Hf5Si3 (P63/mcm), Ca substituting for Hf (15-fold site), 1 in 20 by DFT (PBEsol) => ΔE_sub 1.3 eV
ZrBi (P4/nmm), neutral C in an interstitial position, 32-atom supercell by hybrid DFT (HSE06) => N(E) within ~0.4 eV of EF 0.455 states/eV per atom
Ir₅Pt(1 1 0) slab (P4/mmm), thickness t = 7.7 Å by r2SCAN+SOC (remark: doubtful) => N(E) within ~0.2 eV of EF 1.336 states/eV per atom
Hf₃Ti₂Ge₃ (P6₃/mcm), neutral Ge self-interstitial, 32-atom supercell by v2-sregTM => N(E) within ~0.4 eV of EF 0.533 states/eV per atom
CrNi₁₄Cu (P4/mmm), neutral Cr on the Ni site (site 1 of 5), 32-atom cell, μi = μi(pure element) by DFT (PBEsol) (remark: doubtful) => formation energy E_f -0.5 eV
Pd2Cu3Ga8 (Cmmm), (010) surface, 12.3 Å film by hybrid DFT (HSE06) (remark: doubtful: it includes the strain energy of another functional's geometry) => surface energy per unit area 1.1 J m⁻²
ZrTi2SnSe8 (P2/m), sheet, 2 layers by r2SCAN+D3(BJ) => EA 5.8 eV
Ni₂GaS₃(0 1 0) slab (Cc), thickness t = 5.4 Å by HISS (remark: doubtful: it includes the strain energy of another functional's geometry) => surface energy per unit area 0.7 J m⁻²
GeScGaTe₄ (I4̄) by B3PW91 (remark: doubtful: the cell and its end members may not have kept one structure) => energy relative to the composition-weighted average of GeSc₂Te₄ and GeGa₂Te₄ in their I4̄ forms 14.82 meV atom⁻¹
Mo₆CoRh (Pm3̄) by DFT (PBEsol) => energy relative to the composition-weighted average of Mo₃Rh and Mo₃Co in their Pm3̄n forms 6.093 meV atom⁻¹, isotropic Poisson ratio (VRH) 0.323, vL (polycrystal) 6.368 km/s, isotropic aggregate VS 3.254 km/s, Debye temperature from elastic wave velocities 444.6 K
NbPt₃ (P2₁/m), Cd incorporated on the Nb sublattice (site 2 of 2), 1 out of 8 by hybrid DFT (HSE06) => N(E) within ~0.4 eV of EF 0.364 states/eV per atom
Cd₂Zn₄S₃Se₃ (P3m1), neutral S self-interstitial, 48-atom cell, μi = μi(pure element) by TM (remark: doubtful: it includes the strain energy of another functional's geometry) => formation energy E_f 1.1 eV
Ti₃InN (Cmmm), neutral N self-interstitial, 30-atom cell, μi = μi(pure element) by DFT (r2SCAN) => formation energy E_f -1.4 eV
Ga₇P₂As₅ (I4̄m2), neutral Ga on the P site, 28-atom supercell by DFT (r2SCAN) => mean outward relaxation of the nearest neighbours around the defect 0.070 angstrom, largest atomic shift in the host crystal 0.072 angstrom
LiMgPtSb(1 1 0) slab (F4̄3m), thickness t = 4.6 Å by DFT (PBEsol) => work function 3.6 eV
SnHfGe₂O₇ (C2), Ga incorporated on the Ge sublattice, 25% Ga-doped by r2SCAN+D3(BJ) => total spin magnetic moment of the cell 1 μB, maximum atom-resolved spin moment 0.217 μB
MnFeSi₂(1 0 0) slab (P2₁), thickness t = 8.9 Å by hybrid DFT (HSE06) => N(E) within ~0.2 eV of EF 0.234 states/eV per atom, spin polarization near EF -2.52 %, maximum atom-resolved spin moment 3.599 μB
YRuPO (P4/nmm), neutral Ru on the Y site, 32-atom supercell by HSEsol (remark: doubtful: the run may have ended in a false, metastable or unconverged electronic or spin state) => N(E) within ~0.4 eV of EF 0.210 states/eV per atom
IrRhCoAl₃(1 1 0) slab (P4mm), thickness t = 6.2 Å by DFT (PBEsol) => work function 5.0 eV
Ta₄SnC₂P(112̄0) slab (P6̄m2), thickness t = 6.5 Å by hybrid DFT (HSE06) => computed energy band gap 0.0 eV
Ta₃NbCo₈ (Imm2) by DFT (PBEsol) => average bond length from Nb to its 16 closest atoms 2.785 angstrom
PtPd₃Te₈ (C2/m) by r2SCAN+D3(BJ) => a 10.34 angstrom, unit-cell parameter b 8.088 angstrom, lattice parameter c 8.676 angstrom, density 8.702 g/cc, average distance from each atom to its closest neighbor 2.698 angstrom, lattice parameter β (conventional cell) 126.1 degrees
grattarolaite (Fe₃PO₇), neutral P on the Fe site, 33-atom supercell by B3LYP (remark: not the ground state) => computed largest Eg near the Fermi energy 1.311 eV, computed HOMO-LUMO gap 0.000 eV, total spin magnetic moment of the cell 38 μB, maximum atom-resolved spin moment 4.162 μB
CaGeO₃(0 0 1) slab (C2/c), thickness t = 10.7 Å by DFT-LDA => EA 3.2 eV